compound & space group & functional & mean intraband plasma frequency [eV] \\
\hline
Y$_{9}$C$_{4}$OI$_{8}$ & Pmmn & r²SCAN+rVV10, from the Fermi surface & 1.24 \\
Fe$_{3}$ZnAl$_{2}$ & C2/m & r²SCAN, from the Fermi surface & 3.70 \\